First-principles data

r2SCAN run on BaCa2LaPt (P4/mmm) finished: calculated band gap with SOC = 0.00 eV
r2SCAN run on SrCu2Ga3 (Cmcm) finished: V/N = 17.9 Å³ per atom
r2SCAN+rVV10 run on Rb2TeS2 (Cmc21) finished: energy above the hull (EAH) = 0.0 meV atom⁻¹, atomization energy per atom = 3.06 eV per atom, density = 3.80 g/cm³, formation energy E_f calculated with spin–orbit coupling (SOC) = -0.994 eV per atom
r2SCAN+U run on CrTiO4 (C2/m) finished: magnetic moment = 0.33 μ_B/atom